DFT results

[r2SCAN meta-GGA] In2AlAsSb2 (space group F222, no. 22), +3% uniaxial strain along [001]: volume per atom = 25.0 Å^3/atom
[SOGGA] Li2RaGeSe4 (space group I-42m), -1.6% uniaxial strain along [100]: average electron effective mass = 0.38 m0
[r²SCAN+D4] C6H14N2Te10 (space group P-1, no. 2) (remark: without LO-TO splitting): highest-frequency Γ mode without LO–TO splitting = 3025 1/cm
[rev-vdW-DF2] CGa4Cl6O (space group R3m, no. 160): ΔE_f = -0.87 eV atom⁻¹
[WC] Zr2NbSi2 (space group P4/mbm, no. 127), -3.6% uniaxial strain along [110]: D(E) averaged from about 0.2 eV below to about 0.2 eV above E_F = 0.429 states/eV per atom
[PBE0-1/3] ScSiO (space group R-3m, no. 166): calculated smallest direct gap = 2.503 eV, median photon energy of the optical transitions = 5.450 eV
[HSE06 hybrid DFT] Cu2ZnCdGa2S6 (space group P1, no. 1), +2.4% biaxial strain in the (001) plane: calculated energy gap = 1.54 eV
[SCC-DFTB+LJ (tight binding)] n-butane (C4H10), -1.2% biaxial strain in the (001) plane: calculated smallest direct gap = 13.14 eV